crystal; system; functional; remark; quadrupole coupling C_Q of ¹⁷O [MHz]
melt-quenched amorphous InGaZnO4 (quench rate 3 K/ps); "O atom (bonded to 1 Ga and 2 Zn; 2.95 Å from the defect) at an O vacancy holding one H (charge +1; as H on metal; the missing O was bonded to 3 In; nearest metals In at 2.1 Å, In at 2.1 Å, In at 2.2 Å, Zn at 2.9 Å and Ga at 3.4 Å)"; HSE06 on r²SCAN geometries; "such values missed their lab check; a learned potential made the glass"; 4.99